{"compound": "(110) orthorhombic NpSb2 surface", "space_group": "Cmce", "system": "d_slab = 8.6 Å", "method": "SOGGA", "work function φ [eV]": 3.72}
{"compound": "(001) monoclinic Au3Ag7 surface", "space_group": "C2/m", "system": "d_slab = 14.3 Å", "method": "v2-sregTM", "work function φ [eV]": 4.47}
{"compound": "(010) orthorhombic Ba2IrPdIn4 surface", "space_group": "Amm2", "system": "d_slab = 9.0 Å", "method": "DFT (PBEsol)", "work function φ [eV]": 3.36}
{"compound": "(100) orthorhombic AgSn5 surface", "space_group": "Cmmm", "system": "d_slab = 10.0 Å", "method": "r2SCAN meta-GGA", "remark": "doubtful", "work function φ [eV]": 4.22}
{"compound": "CaRuCuSi2", "system": "(100) surface slab, ~8 Å thick, outermost Ca replaced by Mg", "method": "r2SCAN meta-GGA", "work function φ [eV]": 4.52}
{"compound": "(010) monoclinic Mn2TiSe4 surface", "space_group": "Cm", "system": "d_slab = 8.7 Å", "method": "DFT (PBEsol)", "work function φ [eV]": 4.85}
{"compound": "(101) tetragonal Ba2Zn surface", "space_group": "I4/mcm", "system": "d_slab = 13.7 Å", "method": "HSE06 hybrid DFT", "work function φ [eV]": 2.42}
{"compound": "(100) tetragonal Mg2Rh2Al surface", "space_group": "P4/mbm", "system": "d_slab = 12.6 Å", "method": "rMS-RPBEl", "work function φ [eV]": 3.48}